{"compound": "Sc4AuC2P", "space_group": "P-6m2", "method": "DFT (r2SCAN)", "mean imaginary part of the interband dielectric function from 800 to 2500 nm": 13}
{"compound": "KCrBrCl2", "space_group": "P4/mmm", "method": "r2SCAN+U+rVV10", "mean imaginary part of the interband dielectric function from 800 to 2500 nm": 3.4}
{"compound": "Hf5Si3N", "space_group": "P63/mcm", "method": "DFT (r2SCAN)", "mean imaginary part of the interband dielectric function from 800 to 2500 nm": 28}
{"compound": "NdCr2Si2", "space_group": "I4/mmm", "method": "DFT (r2SCAN)", "mean imaginary part of the interband dielectric function from 800 to 2500 nm": 19}
{"compound": "LaZrSe3 (lanthanum zirconium selenide)", "space_group": "No. 63", "method": "r2SCAN+rVV10", "mean imaginary part of the interband dielectric function from 800 to 2500 nm": 5.2}
{"compound": "IrCuAu intermetallic", "space_group": "No. 129", "method": "DFT (r2SCAN)", "mean imaginary part of the interband dielectric function from 800 to 2500 nm": 63}
{"compound": "Ir2Si (iridium silicide)", "space_group": "No. 225", "method": "DFT (r2SCAN)", "mean imaginary part of the interband dielectric function from 800 to 2500 nm": 20}
{"compound": "Hf4Ru3Zn intermetallic", "space_group": "No. 47", "method": "DFT (r2SCAN)", "mean imaginary part of the interband dielectric function from 800 to 2500 nm": 27}
{"compound": "CoCu7", "space_group": "Fm-3m", "method": "DFT (r2SCAN)", "mean imaginary part of the interband dielectric function from 800 to 2500 nm": 52}
{"compound": "RuBiAs", "space_group": "P21/c", "method": "DFT (r2SCAN)", "mean imaginary part of the interband dielectric function from 800 to 2500 nm": 30}
{"compound": "Sc5SiS4", "space_group": "I4/m", "method": "DFT (r2SCAN)", "mean imaginary part of the interband dielectric function from 800 to 2500 nm": 5.2}
{"compound": "TaCu4Au5 intermetallic", "space_group": "No. 123", "method": "DFT (r2SCAN)", "mean imaginary part of the interband dielectric function from 800 to 2500 nm": 46}